Computed values

1. tetragonal GaNiZr₄ (#97): DFT (PBEsol) lowest optical phonon at the zone centre (negative if imaginary) -37.36 cm⁻¹
2. rhombohedral AuPd₃P₈ (#148), sulfur incorporated on the phosphorus sublattice (next to 1 P and 3 Pd), doped with 3.12% sulfur: DFT (r2SCAN) lattice constant a 8.219 Å, lattice constant c 10.03 Å, mean distance from the doped site to its 4 nearest neighbours 2.414 Å, change in volume per atom 0.405 %
3. monoclinic HgMgS₂(0 1 0) surface (#8), 4.1 Å thick layer: sX-LDA calculated smallest direct gap 2.848 eV
4. orthorhombic cadmium orthostannate (#55), nickel incorporated on the tin sublattice, 1 in every 4 substituted: DFT (PBEsol) substitution energy 3.54 eV
5. rhombohedral ZrScP₂ (#166): PET-OMAD-S (machine-learned potential) formation energy -1.53 eV per atom
6. RuNi (P3m1), (11-20) surface, 6.6 Å film: DFT (r2SCAN) mean distance to the nearest neighbour 2.425 Å, distance between the film's outermost nuclei 5.185 Å, shortest distance between two atoms 2.354 Å
7. orthorhombic NbK₃O₂S₂ (#42): hybrid DFT (HSE06) volume 27.8 Å³ per atom
8. TiCu3Al2 (P63/mmc), (10-10) surface, 3.5 Å film: DFT (LDA) density of states within about 0.2 eV of the Fermi level 0.801 states/eV per atom
9. monoclinic Sn₂Li₄S₅O (#8): DFT (PBEsol) (remark: doubtful) hole mass (harmonic mean over directions) 2.681 m_e
10. monoclinic Ba₂GeSe₄ (#11), iron incorporated on the germanium sublattice, 1 in every 4 substituted: hybrid DFT (HSE06) calculated widest gap near the Fermi level 1.028 eV, calculated gap between filled and empty levels 0.542 eV, net spin moment of the cell 4 μB, largest spin moment on one atom 3.562 μB
11. RuSbAs (P21/c), (010) surface, 16.1 Å film: HSEsol electron affinity 4.76 eV
12. tetragonal Pd₅ZrCa₄ (#123): r2SCAN+D3(BJ)-ATM (remark: doubtful) density of states within about 0.2 eV of the Fermi level 0.378 states/eV per atom
13. Y4Co4InGa (P4/m): HISS (remark: doubtful: it relaxed to a cell whose proportions differ from the given one's by over 8%) volume 21.1 Å³ per atom
14. trigonal ZnMgS₂ (#156): DFT (r2SCAN) volume 21.1 Å³ per atom
15. BaMg3 (P63/mmc), (0001) surface, 8.1 Å film: DFT (LDA) work function 2.78 eV
16. hexagonal GaAu₂Y₃Mg₃ (#189): DFT (PBEsol) (remark: without LO-TO splitting) highest zone-center phonon frequency 258 cm⁻¹